First-principles data

1. wurtzite CdS, point defect Pb(Cd): r2SCAN+rVV10 Bader charge of the Pb atom (defect charge +2) 1.29 e, Bader charge of the Pb atom (defect charge +1) 1.12 e, Bader charge of the Pb atom (defect charge 0) 1.04 e